DFT results

Task: estimate the DFT-r2SCAN result for a GaNbTi3Ge7(111) slab (Pmm2, orthorhombic).
Answer: E_surf 1.27 J/m^2

Q: What does DFT-r2SCAN give for Be2B2O5 (Ima2, orthorhombic)?
A: The calculated energy band gap is 6.07 eV.

Task: estimate the DFT-r2SCAN result for ZnMn3B4 (Pmmm, orthorhombic).
Answer: modulus of elasticity in shear 132 GPa and Young's modulus (Y) 310 GPa

Q: What does RPBE give for the (001) surface of WOsIr2 (P2/m) (slab: large)?
A: The adsorption energy of atomic nitrogen at the GGA-RPBE level is -0.49 eV, the adsorption energy of atomic oxygen at the GGA-RPBE level is 0.32 eV and the RPBE adsorption energy difference E_ads(N) − E_ads(O) is -0.81 eV.

Q: What does DFT-r2SCAN give for a Pd2Ni13(20-1) slab (P-1, triclinic)?
A: The E_surf is 2.04 J/m^2.

Task: estimate the DFT-r2SCAN result for Cr2SnF8 (P-1).
Answer: maximum on-site magnetic moment 2.38 Bohr magnetons, magnetization 0.00 T and min(E_non-FM) − EFM -9 meV per magnetic atom

Q: What does r2SCAN+rVV10 give for Sn6TiO8 (F-43m, cubic)?
A: The calculated energy band gap is 1.93 eV.

Q: What does DFT-HSE06 give for NaPbLaIr6B7N7Te12 (P3)?
A: The calculated minimum direct band gap is 0.39 eV.

Task: estimate the DFT-r2SCAN result for ordered Rb0.5Na0.5YO2 (P-6m2, hexagonal).
Answer: net spin moment 0.00 μ_B/atom

Task: estimate the DFT-r2SCAN result for ordered Ba0.75Sr0.25TiO3 (I4mm, tetragonal).
Answer: single-particle level of the hole polaron measured from the VBM 0.86 eV and self-trapping energy of the hole polaron 0.24 eV

Q: What does DFT-r2SCAN give for Sc4SiTe4 (I4/m)?
A: The formation energy per atom is -1.03 eV per atom.

Q: What does DFT-r2SCAN give for the (10-10) surface of LiPb3SiSe4I3 (P63)?
A: The E_surf is 0.15 J/m^2.

Task: estimate the DFT-r2SCAN result for Ga3Cu12Rh (P4/mmm, tetragonal).
Answer: cell volume per atom 12.1 Å^3/atom

Q: What does r2SCAN+rVV10 give for RhSbS (P213)?
A: The modulus of elasticity in shear is 83 GPa and the Young's modulus (Y) is 207 GPa.

Q: What does DFT-r2SCAN give for ordered CoGe0.25Si1.75 (P-43m, cubic)?
A: The net spin moment is 0.00 μ_B/atom.

Q: What does r2SCAN+rVV10 give for Ag_i in Hg2GeTe2Se2 (C2, monoclinic)?
A: The ΔV on adding one Ag atom is 34.1 Å3 and the change in total magnetization of the cell upon insertion of one Ag atom is 0.00 Bohr magnetons.